First-principles data

[r2SCAN+rVV10] L12 PtNi3 [Pm-3m], Pd substituting for Ni, 1 in 24 (remark: doubtful: it includes the strain energy of another functional's geometry): substitution energy = 0.3 eV
[LDA] HfSnPtS6, Al substituting for Pt in a sheet, 1 in 4 (remark: doubtful: it includes the strain energy of another functional's geometry): substitution energy = -0.7 eV
[HSE] tetragonal AlHf4P [I422, no. 97], Nb_Hf, sublattice concentration 1/16 (remark: doubtful: it includes the strain energy of another functional's geometry): substitution energy = 0.2 eV
[r²SCAN] rhombohedral lithium ytterbium sulfide (LiYbS2) [R-3m, no. 166], Cl_S, sublattice concentration 1/14 (remark: doubtful): substitution energy = -1.9 eV
[r²SCAN] hexagonal SnCu3 [P6_3/mmc, no. 194], W_Cu, sublattice concentration 1/18 (remark: doubtful): substitution energy = 2.2 eV
[GGA-PBEsol] K2TiSnO6 [P4mm], In substituting for Sn, 1 in 4: substitution energy = 2.4 eV
[HSE] BaO6Cl2 [Fdd2], N substituting for O (site 2 of 3), 1 in 24: substitution energy = 4.5 eV
[HSE] tetragonal Pd2V5Ti [P-4m2, no. 115], Mo_Ti, sublattice concentration 1/4: substitution energy = 0.8 eV